First-principles data

CaSnSe<sub>2</sub> (space group P4/mmm) by DFT (r2SCAN) → lattice constant a 4.234 Å, lattice constant c 5.995 Å, density 4.894 g/cm³, mean distance to the nearest neighbour 2.994 Å, mean distance from Se to its 6 nearest neighbours 2.995 Å
BaAg<sub>2</sub>SnSe<sub>2</sub>STe (space group P1) by DFT-PBEsol → lattice constant a 6.562 Å, lattice constant b 6.488 Å, lattice constant c 6.727 Å, density 5.904 g/cm³, mean distance to the nearest neighbour 2.613 Å, mean distance from Se to its 2 nearest neighbours 2.548 Å